Si substituting for Al at the Σ5 (310)[001] symmetric tilt grain boundary in CsCl-type RuAl, 1.18 solute atoms per nm²
functional: RPBE
remark: not checked against measurements
lowest segregation energy relative to the same kind of site in bulk RuAl (negative if bound): -0.28 eV